## CdZnTe2 in P3m1
PBE0 results
calculated E$_g$ (direct): 2.191 eV

## TaWMo$_2$S$_8$ in Pmm2, no. 25, +1.6% uniaxial strain along [001], other dimensions held
LDA results
calculated bandgap: 0.00 eV

## InCo3BiS2 in R-3m, -1.5% biaxial strain in the (0001) plane
PBEsol results
relative change in the (0001) interplanar spacing: 0.899 %

## Mn$_3$PdN antiperovskite, spins ferromagnetic
PBEsol results
calculated bandgap: 0.00 eV

## YAlN$_2$ in R-3m, no. 166
LDA results
formation energy: -1.88 eV atom⁻¹

## cubic zirconium oxide, at 2 GPa
PBEsol results
remark: without LO-TO splitting
highest optical phonon frequency at Γ: 573 cm-1
observed: ZrO2 (monoclinic, P21/c) at ambient pressure: highest zone-centre phonon = 757 cm⁻¹ (highest Raman-active mode, Raman spectroscopy)

## L12 Cu$_3$Ag in Pm-3m, no. 221, +2% biaxial strain in the (001) plane
PBEsol results
remark: without LO-TO splitting
highest optical phonon frequency at Γ: 231 cm-1

## In$_2$Al$_4$N$_5$Sb in P3m1, no. 156, +1% biaxial strain in the (0001) plane
r2SCAN+rVV10 results
calculated bandgap: 0.00 eV

## HfPtS$_4$ in P2/m, no. 10, +0.8% biaxial strain in the (001) plane
PBE+D3(BJ) results
directional harmonic mean hole mass ⟨1/m$_h$*⟩⁻¹: 0.583 m_0
strain energy: 0.863 meV atom⁻¹
mean in-plane stress σ$_∥$ (positive = tensile): 0.861 GPa

## MnP-type platinum monosilicide, +2% biaxial strain in the (001) plane
WC results
density of states within about 0.2 eV of the Fermi energy: 0.229 states/eV per atom

## CoNi$_2$Cu in Cmmm, no. 65
LDA results
total magnetic moment per atom: 0.61 μ_B/atom

## Sr2InSbO6 in P4/mmm, on the lattice of Ba2InSbO6
PBEsol results
G$_{Hill}$: 38.15 GPa
Young's modulus E in the Hill approximation: 102.9 GPa
C$_{11}$: 242.3 GPa
C$_{12}$: 62.75 GPa
C$_{13}$: 52.95 GPa
C$_{33}$: 203.9 GPa

## Ga$_2$AlP$_3$ in P3m1, no. 156, +0.5% biaxial strain in the (11-20) plane
PBE0@PBE results
calculated bandgap: 2.93 eV

## Sn$_3$GeSi$_6$ in R3m, no. 160
GFN1-xTB (tight binding) results
V/N: 24.8 Å3/atom

## CdSnS2 in P4mm
rev-vdW-DF2 results
cell parameter a: 5.025 Å
c-axis lattice parameter: 3.837 Å
crystallographic density D$_x$: 5.061 g/cc
mean distance to the closest neighbouring atom: 2.643 Å

## MgZnO2 in R-3m, +4.5% uniaxial strain along [0001], other dimensions held
PBE results
static ε$_r$: 24.7